formula & symmetry & theory & result \\
\hline
CaCu2Si2 & P4/nmm & r2SCAN & unscreened free-carrier plasma energy ħω_p 6.08 eV; unscreened plasma energy (minimum over polarisation directions) 5.57 eV; lowest plasmon frequency 15.43 eV; −ε1/ε2 at 633 nm 0.41; solar absorptance at zero transmittance 37 %; visible transmittance T_vis at a film thickness of 10 nm 38 % \\
Y2ZrInO & P4/mmm & r2SCAN & unscreened free-carrier plasma energy ħω_p 3.21 eV; lowest plasmon frequency 9.04 eV; −ε1/ε2 at 633 nm 0.07; solar absorptance at zero transmittance 45 %; visible transmittance T_vis at a film thickness of 10 nm 24 %; hyperbolic window width 0.00 eV \\
LaMgNiIn3 & Pmma & r2SCAN & unscreened free-carrier plasma energy ħω_p 2.55 eV; unscreened plasma energy (minimum over polarisation directions) 2.44 eV; lowest plasmon frequency 12.17 eV; −ε1/ε2 at 633 nm 0.28; solar absorptance at zero transmittance 39 %; visible transmittance T_vis at a film thickness of 10 nm 19 % \\
LaAu3Zn2 & Cmcm & r2SCAN & unscreened free-carrier plasma energy ħω_p 3.76 eV; unscreened plasma energy (minimum over polarisation directions) 3.46 eV; lowest plasmon frequency 9.90 eV; −ε1/ε2 at 633 nm 0.34; solar absorptance at zero transmittance 36 %; visible transmittance T_vis at a film thickness of 10 nm 28 % \\
Mg2AgAl & Pmmm & r2SCAN & unscreened free-carrier plasma energy ħω_p 7.71 eV; unscreened plasma energy (minimum over polarisation directions) 7.23 eV; lowest plasmon frequency 11.53 eV; −ε1/ε2 at 633 nm 1.6; solar absorptance at zero transmittance 16 %; visible transmittance T_vis at a film thickness of 10 nm 18 % \\
VMo3P2 & Immm & r2SCAN & unscreened free-carrier plasma energy ħω_p 4.35 eV; unscreened plasma energy (minimum over polarisation directions) 4.17 eV; lowest plasmon frequency 22.89 eV; solar absorptance at zero transmittance 40 %; visible transmittance T_vis at a film thickness of 10 nm 15 %; hyperbolic window width 0.00 eV \\
Sc3RuSi3 & C2/m & r2SCAN & unscreened free-carrier plasma energy ħω_p 2.40 eV; unscreened plasma energy (minimum over polarisation directions) 2.20 eV; lowest plasmon frequency 17.09 eV; solar absorptance at zero transmittance 50 %; visible transmittance T_vis at a film thickness of 10 nm 29 %; hyperbolic window width 0.00 eV \\
Sc3AlN & Pm-3m & r2SCAN & unscreened free-carrier plasma energy ħω_p 3.10 eV; lowest plasmon frequency 0.70 eV; interband absorption edge 1.02 eV; energy width of the transparent range above the plasmon 0.33 eV; solar absorptance at zero transmittance 53 %; visible transmittance T_vis at a film thickness of 10 nm 19 % \\
Mg2Rh4InGe & P4/mmm & r2SCAN & unscreened free-carrier plasma energy ħω_p 4.39 eV; unscreened plasma energy (minimum over polarisation directions) 4.12 eV; lowest plasmon frequency 17.80 eV; solar absorptance at zero transmittance 46 %; visible transmittance T_vis at a film thickness of 10 nm 25 %; hyperbolic window width 0.00 eV \\
Cu3GaGe & Pmmn & r2SCAN & unscreened free-carrier plasma energy ħω_p 6.74 eV; unscreened plasma energy (minimum over polarisation directions) 5.93 eV; lowest plasmon frequency 15.19 eV; −ε1/ε2 at 633 nm 0.83; solar absorptance at zero transmittance 26 %; visible transmittance T_vis at a film thickness of 10 nm 19 % \\
RhPt3Al & Cmcm & r2SCAN & unscreened free-carrier plasma energy ħω_p 4.05 eV; unscreened plasma energy (minimum over polarisation directions) 2.28 eV; −ε1/ε2 at 633 nm 0.27; solar absorptance at zero transmittance 33 %; visible transmittance T_vis at a film thickness of 10 nm 15 %; hyperbolic window width 0.00 eV \\
Sr2Cu3GaSn4 & P-4m2 & r2SCAN & unscreened free-carrier plasma energy ħω_p 4.75 eV; unscreened plasma energy (minimum over polarisation directions) 2.95 eV; lowest plasmon frequency 12.53 eV; solar absorptance at zero transmittance 42 %; visible transmittance T_vis at a film thickness of 10 nm 26 %; hyperbolic window width 0.00 eV \\
Mg3ZrAg4 & P4/mmm & r2SCAN & unscreened free-carrier plasma energy ħω_p 6.20 eV; unscreened plasma energy (minimum over polarisation directions) 5.26 eV; lowest plasmon frequency 9.66 eV; −ε1/ε2 at 633 nm 0.51; solar absorptance at zero transmittance 28 %; visible transmittance T_vis at a film thickness of 10 nm 31 % \\
La2CuZn4Al3 & P-4m2 & r2SCAN & unscreened free-carrier plasma energy ħω_p 4.48 eV; unscreened plasma energy (minimum over polarisation directions) 4.25 eV; lowest plasmon frequency 12.97 eV; solar absorptance at zero transmittance 40 %; visible transmittance T_vis at a film thickness of 10 nm 23 %; hyperbolic window width 0.00 eV \\
Ca2Au4Zn3 & Cmce & r2SCAN & unscreened free-carrier plasma energy ħω_p 4.39 eV; unscreened plasma energy (minimum over polarisation directions) 3.53 eV; lowest plasmon frequency 8.69 eV; −ε1/ε2 at 633 nm 1.2; solar absorptance at zero transmittance 25 %; visible transmittance T_vis at a film thickness of 10 nm 30 % \\
La3Al4Sn2 & P-62m & r2SCAN & unscreened free-carrier plasma energy ħω_p 1.98 eV; unscreened plasma energy (minimum over polarisation directions) 1.37 eV; lowest plasmon frequency 13.11 eV; solar absorptance at zero transmittance 40 %; visible transmittance T_vis at a film thickness of 10 nm 15 %; hyperbolic window width 0.00 eV \\
TaNi6Zn & P4/mmm & r2SCAN & unscreened free-carrier plasma energy ħω_p 2.79 eV; unscreened plasma energy (minimum over polarisation directions) 2.36 eV; lowest plasmon frequency 12.74 eV; −ε1/ε2 at 633 nm 0.31; solar absorptance at zero transmittance 36 %; visible transmittance T_vis at a film thickness of 10 nm 15 % \\
Ni3TiTe4 & P-43m & r2SCAN & unscreened free-carrier plasma energy ħω_p 2.73 eV; lowest plasmon frequency 3.93 eV; energy width of the transparent range above the plasmon 0.00 eV; solar absorptance at zero transmittance 52 %; visible transmittance T_vis at a film thickness of 10 nm 47 %; average interband ε₂ between 800 and 2500 nm 21 \\
CeBe13 & Fm-3c & r2SCAN & unscreened free-carrier plasma energy ħω_p 3.41 eV; lowest plasmon frequency 16.67 eV; solar absorptance at zero transmittance 45 %; visible transmittance T_vis at a film thickness of 10 nm 28 %; average interband ε₂ between 800 and 2500 nm 26 \\
Ba2AuIn7 & P4mm & r2SCAN & unscreened free-carrier plasma energy ħω_p 4.42 eV; unscreened plasma energy (minimum over polarisation directions) 3.11 eV; lowest plasmon frequency 10.46 eV; −ε1/ε2 at 633 nm 0.18; solar absorptance at zero transmittance 38 %; visible transmittance T_vis at a film thickness of 10 nm 21 % \\
ScAg8Zn2 & C2/m & r2SCAN & unscreened free-carrier plasma energy ħω_p 4.76 eV; unscreened plasma energy (minimum over polarisation directions) 4.31 eV; lowest plasmon frequency 8.77 eV; −ε1/ε2 at 633 nm 0.81; solar absorptance at zero transmittance 28 %; visible transmittance T_vis at a film thickness of 10 nm 22 % \\
Ti5NbSn2 & P-4m2 & r2SCAN & unscreened free-carrier plasma energy ħω_p 2.70 eV; lowest plasmon frequency 16.97 eV; −ε1/ε2 at 633 nm 0.05; solar absorptance at zero transmittance 42 %; visible transmittance T_vis at a film thickness of 10 nm 23 %; hyperbolic window width 0.00 eV \\
Ti5Ga2C3 & R-3m & r2SCAN & unscreened free-carrier plasma energy ħω_p 3.58 eV; unscreened plasma energy (minimum over polarisation directions) 1.47 eV; lowest plasmon frequency 16.78 eV; solar absorptance at zero transmittance 48 %; visible transmittance T_vis at a film thickness of 10 nm 24 %; hyperbolic window width 0.00 eV \\
Y3Mg3Au2Ga & P-62m & r2SCAN & unscreened free-carrier plasma energy ħω_p 3.64 eV; unscreened plasma energy (minimum over polarisation directions) 2.64 eV; lowest plasmon frequency 12.24 eV; −ε1/ε2 at 633 nm 0.35; solar absorptance at zero transmittance 37 %; visible transmittance T_vis at a film thickness of 10 nm 26 % \\